{"formula": "Ta4CoP", "sg": "P4/mcc", "xc": "r2SCAN", "states at Fermi level with spin-orbit coupling [per eV per atom]": 0.42, "cohesive energy with spin-orbit coupling [eV/atom]": 6.83}
{"formula": "Pd6CrTe2", "sg": "I4mm", "xc": "r2SCAN", "states at Fermi level with spin-orbit coupling [per eV per atom]": 0.76}
{"formula": "Al2CuTa3C", "sg": "Fd-3m", "xc": "r2SCAN", "states at Fermi level with spin-orbit coupling [per eV per atom]": 0.32, "cohesive energy with spin-orbit coupling [eV/atom]": 6.43}
{"formula": "SnIn3La2Te6", "sg": "C2/m", "xc": "r2SCAN+rVV10", "states at Fermi level with spin-orbit coupling [per eV per atom]": 0.38}
{"formula": "Ni9InSb2", "sg": "P4/mmm", "xc": "r2SCAN", "states at Fermi level with spin-orbit coupling [per eV per atom]": 0.36}
{"formula": "La8Sb3PTe4", "sg": "R-3m", "xc": "r2SCAN+rVV10", "states at Fermi level with spin-orbit coupling [per eV per atom]": 0.44}
{"formula": "Au2PuSi2", "sg": "I4/mmm", "xc": "r2SCAN", "states at Fermi level with spin-orbit coupling [per eV per atom]": 0.66}
{"formula": "Sc4MgIr2Cu", "sg": "R-3m", "xc": "r2SCAN", "states at Fermi level with spin-orbit coupling [per eV per atom]": 0.64, "cohesive energy with spin-orbit coupling [eV/atom]": 4.97}
{"formula": "Pb2MgLi6", "sg": "P-3m1", "xc": "r2SCAN", "states at Fermi level with spin-orbit coupling [per eV per atom]": 0.21}
{"formula": "SrPtBi2", "sg": "Cmcm", "xc": "r2SCAN+rVV10", "states at Fermi level with spin-orbit coupling [per eV per atom]": 0.34}
{"formula": "AlInCu2Rh2Hf2", "sg": "P-4m2", "xc": "r2SCAN", "states at Fermi level with spin-orbit coupling [per eV per atom]": 0.55}
{"formula": "AlW4V5", "sg": "P4/mmm", "xc": "r2SCAN", "states at Fermi level with spin-orbit coupling [per eV per atom]": 0.63, "cohesive energy with spin-orbit coupling [eV/atom]": 5.82}
{"formula": "InZnHf6", "sg": "P4/mmm", "xc": "r2SCAN", "states at Fermi level with spin-orbit coupling [per eV per atom]": 0.84}
{"formula": "Sn2YBa", "sg": "P4/mmm", "xc": "r2SCAN", "states at Fermi level with spin-orbit coupling [per eV per atom]": 0.46}
{"formula": "Sn2Au6Ge", "sg": "C2/m", "xc": "r2SCAN", "states at Fermi level with spin-orbit coupling [per eV per atom]": 0.36}
{"formula": "SnZr4C2Se", "sg": "P-6m2", "xc": "r2SCAN", "states at Fermi level with spin-orbit coupling [per eV per atom]": 0.37}